Calculated properties

At the PET-MAD-S 1.6 (machine-learned potential) level, Al6P5As (space group P3m1) shows a bulk elastic modulus of 78 GPa.
According to GGA-PBEsol, Cu2Pt (space group Fm-3m, cubic) (at the lattice parameters of PtAl2) has a bulk elastic modulus of 87 GPa.
At the DFT-LDA level, LiInO (space group P4/mmm, tetragonal) shows a bulk elastic modulus of 88 GPa.
According to GGA-PBE, InN has a bulk elastic modulus of 124 GPa. Measurements on InN (P63mc) find a bulk modulus of 126 GPa (wurtzite).
According to PET-MAD-S 1.6+D3(BJ) (machine-learned potential), VAgO3 (space group Fd-3m, cubic) (at the lattice parameters of AgSbO3) has a bulk elastic modulus of 94 GPa.
At the PET-OMat-S (machine-learned potential) level, CoPd2Si6 (space group I4/mmm) shows a bulk elastic modulus of 129 GPa.
At the PET-MAD-S 1.6 (machine-learned potential) level, Al2Sn (space group Immm, orthorhombic) shows a bulk elastic modulus of 63 GPa.
At the PET-OMAD-S (machine-learned potential) level, MgCuS2 (space group C2/m, monoclinic) shows a bulk elastic modulus of 63 GPa.
According to AM05, monoclinic NaOH has a bulk elastic modulus of 23 GPa.
According to MACE-MPA-0 (machine-learned potential), AlMgTi6C2 (space group P4/mmm, tetragonal) has a bulk elastic modulus of 132 GPa.
According to PET-OMat-S (machine-learned potential), Ag2CuSn (space group P3m1) has a bulk elastic modulus of 75 GPa.
At the MACE-MPA-0 (machine-learned potential) level, CdBa2O3 (space group C2/c, monoclinic) shows a bulk elastic modulus of 54 GPa.